compound  space group  system  theory  result
Sn2S3Se  P3m1  Bi substituting for S (site 2 of 6), 16.7% Bi  PBE+D3(BJ)  lattice constant a 3.727 Å; lattice constant c 23.89 Å; mean distance from the doped site to its 3 nearest neighbours 3.107 Å; change in volume per atom 2.626 %
tetragonal SnSiO4  P-421m  (100) surface, 4.5 Å thin film  HSE06@PBE  electron affinity 4.9 eV
triclinic SnSiGeO6  P1  -  GGA-PBEsol  formation energy -2.0 eV/atom
orthorhombic AlInGaPSb2  C2221  (110) surface, 17.2 Å thin film  GGA-PBEsol  mean distance to the nearest neighbour 2.557 Å; distance between the film's outermost nuclei 15.79 Å; shortest distance between two atoms 2.381 Å